Calculated properties

[HSE] monoclinic HfO2 [P21/c], La on Hf's site, charge +2, spin 3/2, about C1 symmetry, nucleus: Hf with 7 O at 2.05 to 2.18 Å, 7.05 Å from the atom with the most spin (remark: a lower, rearranged state exists; the isotropic part lacks core polarization): principal ¹⁷⁷Hf hyperfine value (smallest in size) = -8.04 MHz, principal ¹⁷⁷Hf hyperfine value (middle in size) = -8.71 MHz, principal ¹⁷⁷Hf hyperfine value (largest in size) = -8.87 MHz
[HSE] HfZrO4 [Pc], Hf-site Ga (Ga_Hf), polar orthorhombic phase, Hf and Zr in alternate (001) planes, charge 0, spin 1/2, about C1 symmetry, nucleus: Hf with 7 O at 2.03 to 2.28 Å, 3.77 Å from the atom with the most spin (remark: a lower, rearranged state exists; the isotropic part lacks core polarization): principal ¹⁷⁷Hf hyperfine value (smallest in size) = -2.68 MHz, principal ¹⁷⁷Hf hyperfine value (middle in size) = -2.88 MHz, principal ¹⁷⁷Hf hyperfine value (largest in size) = -2.94 MHz